HSE06 hybrid DFT predicts that an Ag-for-Zr substitution (Ag_Zr) in antiferroelectric PbZrO3 has a closest silver–oxygen distance, charge state -2 of 2.14 angstrom, an Ag dopant offset from the lattice site at q = -2 of 0.07 angstrom, a closest silver–oxygen distance, charge state -3 of 2.20 angstrom and an Ag dopant offset from the lattice site at q = -3 of 0.64 angstrom.
DFT (PBEsol) gives Mn migration by the interstitial mechanism in ZrSiO4 (space group I41/amd) (path: the lowest for long-range travel along one line, charge +3) (remark: not checked against measurements) an E_mig of 0.62 eV and a volume of migration, defined as +∂Em/∂p of 0.7 Å³.